Calculated properties

HSE06 run on wurtzite aluminium nitride, chromium diffusing interstitially, path: the lowest for long-range travel within one plane, charge +3 (remark: a rival form or path lies close; the supercell may bias an open shell's anisotropy; not checked against measurements) finished: lowest principal component of the activation elastic dipole tensor, transition state minus the orientation average of the ground state (positive if the crystal expands) = -2.8 eV, middle eigenvalue of ΔP = P_saddle − ⟨P_ground state⟩, with ⟨ ⟩ the average over orientations (positive for lattice expansion) = 7.7 eV, maximum eigenvalue of the elastic dipole difference P_saddle − ⟨Pgs⟩, with ⟨ ⟩ the average over orientations (positive = expansive) = 10.4 eV
HSE06 run on o-hafnium(IV) oxide (Pca21), tungsten–vacancy pair moving on the hafnium sublattice, path: the lowest for long-range travel along one line, charge -2 (remark: a rival form or path lies close; not checked against measurements) finished: lowest principal component of the activation elastic dipole tensor, transition state minus the orientation average of the ground state (positive if the crystal expands) = -11.8 eV, middle eigenvalue of ΔP = P_saddle − ⟨P_ground state⟩, with ⟨ ⟩ the average over orientations (positive for lattice expansion) = -1.1 eV, maximum eigenvalue of the elastic dipole difference P_saddle − ⟨Pgs⟩, with ⟨ ⟩ the average over orientations (positive = expansive) = 8.3 eV
PBEsol run on bcc columbium, gallium–vacancy pair moving on the niobium sublattice, path: the lowest for long-range travel (remark: an unconfirmed saddle; this method missed its lab check) finished: lowest principal component of the activation elastic dipole tensor, transition state minus the orientation average of the ground state (positive if the crystal expands) = -0.5 eV, middle eigenvalue of ΔP = P_saddle − ⟨P_ground state⟩, with ⟨ ⟩ the average over orientations (positive for lattice expansion) = 3.4 eV, maximum eigenvalue of the elastic dipole difference P_saddle − ⟨Pgs⟩, with ⟨ ⟩ the average over orientations (positive = expansive) = 3.4 eV
PBEsol run on bixbyite In2O3 (Ia-3), Ga migration by the interstitial mechanism, path: the lowest for long-range travel, charge +3 (remark: a rival form or path lies close; not checked against measurements) finished: lowest principal component of the activation elastic dipole tensor, transition state minus the orientation average of the ground state (positive if the crystal expands) = -12.4 eV, middle eigenvalue of ΔP = P_saddle − ⟨P_ground state⟩, with ⟨ ⟩ the average over orientations (positive for lattice expansion) = -0.1 eV, maximum eigenvalue of the elastic dipole difference P_saddle − ⟨Pgs⟩, with ⟨ ⟩ the average over orientations (positive = expansive) = 1.5 eV
HSE06 run on CaF2 (Fm-3m), O migration by the vacancy mechanism, path: the lowest for long-range travel, on F's site, paired with a vacancy of F, charge 0 (remark: not checked against measurements) finished: lowest principal component of the activation elastic dipole tensor, transition state minus the orientation average of the ground state (positive if the crystal expands) = -4.3 eV, middle eigenvalue of ΔP = P_saddle − ⟨P_ground state⟩, with ⟨ ⟩ the average over orientations (positive for lattice expansion) = 1.2 eV, maximum eigenvalue of the elastic dipole difference P_saddle − ⟨Pgs⟩, with ⟨ ⟩ the average over orientations (positive = expansive) = 4.4 eV
PBEsol run on diamond cubic elemental silicon (Fd-3m), gallium diffusing interstitially, path: the lowest for long-range travel, charge +1 (remark: the same calculation in r2SCAN missed its lab check) finished: lowest principal component of the activation elastic dipole tensor, transition state minus the orientation average of the ground state (positive if the crystal expands) = -8.7 eV, middle eigenvalue of ΔP = P_saddle − ⟨P_ground state⟩, with ⟨ ⟩ the average over orientations (positive for lattice expansion) = 6.3 eV, maximum eigenvalue of the elastic dipole difference P_saddle − ⟨Pgs⟩, with ⟨ ⟩ the average over orientations (positive = expansive) = 6.3 eV
HSE06 run on zinc-blende SiGe (F-43m), Pd migration by the interstitial mechanism, an ordered alloy, path: the lowest for long-range travel, charge 0 (remark: not checked against measurements) finished: lowest principal component of the activation elastic dipole tensor, transition state minus the orientation average of the ground state (positive if the crystal expands) = -1.6 eV, middle eigenvalue of ΔP = P_saddle − ⟨P_ground state⟩, with ⟨ ⟩ the average over orientations (positive for lattice expansion) = -0.2 eV, maximum eigenvalue of the elastic dipole difference P_saddle − ⟨Pgs⟩, with ⟨ ⟩ the average over orientations (positive = expansive) = 1.0 eV
PBEsol run on HfSiO4 (I41/amd), W migration by the interstitial mechanism, path: the lowest for long-range travel along one line, charge +2 (remark: the supercell may bias an open shell's anisotropy; not checked against measurements) finished: lowest principal component of the activation elastic dipole tensor, transition state minus the orientation average of the ground state (positive if the crystal expands) = -3.8 eV, middle eigenvalue of ΔP = P_saddle − ⟨P_ground state⟩, with ⟨ ⟩ the average over orientations (positive for lattice expansion) = 4.0 eV, maximum eigenvalue of the elastic dipole difference P_saddle − ⟨Pgs⟩, with ⟨ ⟩ the average over orientations (positive = expansive) = 9.4 eV
r2SCAN run on β-Ga2O3 (C2/m), N migration by the interstitial mechanism, path: the lowest for long-range travel along one line, charge +3 (remark: a rival form or path lies close; not checked against measurements) finished: lowest principal component of the activation elastic dipole tensor, transition state minus the orientation average of the ground state (positive if the crystal expands) = -3.5 eV, middle eigenvalue of ΔP = P_saddle − ⟨P_ground state⟩, with ⟨ ⟩ the average over orientations (positive for lattice expansion) = -2.5 eV, maximum eigenvalue of the elastic dipole difference P_saddle − ⟨Pgs⟩, with ⟨ ⟩ the average over orientations (positive = expansive) = 6.4 eV
RPBE run on fcc aluminium, ruthenium–vacancy pair moving on the aluminum sublattice, path: the lowest for long-range travel (remark: a rival form or path lies close; the same calculation in PBEsol missed its lab check) finished: lowest principal component of the activation elastic dipole tensor, transition state minus the orientation average of the ground state (positive if the crystal expands) = 4.1 eV, middle eigenvalue of ΔP = P_saddle − ⟨P_ground state⟩, with ⟨ ⟩ the average over orientations (positive for lattice expansion) = 5.1 eV, maximum eigenvalue of the elastic dipole difference P_saddle − ⟨Pgs⟩, with ⟨ ⟩ the average over orientations (positive = expansive) = 6.5 eV
DD-r2SCAN run on diamond-cubic germanium (Fd-3m), bromine diffusing interstitially, path: the lowest for long-range travel, charge +1 (remark: the same calculation in r2SCAN missed its lab check) finished: lowest principal component of the activation elastic dipole tensor, transition state minus the orientation average of the ground state (positive if the crystal expands) = -3.4 eV, middle eigenvalue of ΔP = P_saddle − ⟨P_ground state⟩, with ⟨ ⟩ the average over orientations (positive for lattice expansion) = 0.5 eV, maximum eigenvalue of the elastic dipole difference P_saddle − ⟨Pgs⟩, with ⟨ ⟩ the average over orientations (positive = expansive) = 9.2 eV
HSE06 run on 4H-carborundum, gold diffusing interstitially, path: the lowest for long-range travel within one plane, charge +1 (remark: a rival form or path lies close; not checked against measurements) finished: lowest principal component of the activation elastic dipole tensor, transition state minus the orientation average of the ground state (positive if the crystal expands) = -7.7 eV, middle eigenvalue of ΔP = P_saddle − ⟨P_ground state⟩, with ⟨ ⟩ the average over orientations (positive for lattice expansion) = 0.1 eV, maximum eigenvalue of the elastic dipole difference P_saddle − ⟨Pgs⟩, with ⟨ ⟩ the average over orientations (positive = expansive) = 19.6 eV
r2SCAN run on zinc blende indium monophosphide, nitrogen–vacancy pair moving on the phosphorus sublattice, path: the lowest for long-range travel, charge +1 (remark: a rival form or path lies close; this method missed its lab check) finished: lowest principal component of the activation elastic dipole tensor, transition state minus the orientation average of the ground state (positive if the crystal expands) = -3.2 eV, middle eigenvalue of ΔP = P_saddle − ⟨P_ground state⟩, with ⟨ ⟩ the average over orientations (positive for lattice expansion) = 3.6 eV, maximum eigenvalue of the elastic dipole difference P_saddle − ⟨Pgs⟩, with ⟨ ⟩ the average over orientations (positive = expansive) = 12.3 eV
PBEsol run on zinc blende gallium monophosphide, silicon–vacancy pair moving on the gallium sublattice, path: the lowest for long-range travel, charge -2 (remark: not checked against measurements) finished: lowest principal component of the activation elastic dipole tensor, transition state minus the orientation average of the ground state (positive if the crystal expands) = -4.7 eV, middle eigenvalue of ΔP = P_saddle − ⟨P_ground state⟩, with ⟨ ⟩ the average over orientations (positive for lattice expansion) = -3.0 eV, maximum eigenvalue of the elastic dipole difference P_saddle − ⟨Pgs⟩, with ⟨ ⟩ the average over orientations (positive = expansive) = 4.6 eV
r2SCAN run on corundum (aluminum(III) oxide), chlorine–vacancy pair moving on the oxygen sublattice, path: the lowest for long-range travel, charge +3 (remark: a rival form or path lies close; the pair may not be bound; not checked against measurements) finished: lowest principal component of the activation elastic dipole tensor, transition state minus the orientation average of the ground state (positive if the crystal expands) = -5.1 eV, middle eigenvalue of ΔP = P_saddle − ⟨P_ground state⟩, with ⟨ ⟩ the average over orientations (positive for lattice expansion) = 13.2 eV, maximum eigenvalue of the elastic dipole difference P_saddle − ⟨Pgs⟩, with ⟨ ⟩ the average over orientations (positive = expansive) = 14.5 eV
HSE06 run on cubic gallium monoarsenide, silicon diffusing interstitially, path: the lowest for long-range travel, charge +2 (remark: the same calculation in r2SCAN missed its lab check) finished: lowest principal component of the activation elastic dipole tensor, transition state minus the orientation average of the ground state (positive if the crystal expands) = -8.0 eV, middle eigenvalue of ΔP = P_saddle − ⟨P_ground state⟩, with ⟨ ⟩ the average over orientations (positive for lattice expansion) = -1.3 eV, maximum eigenvalue of the elastic dipole difference P_saddle − ⟨Pgs⟩, with ⟨ ⟩ the average over orientations (positive = expansive) = 14.3 eV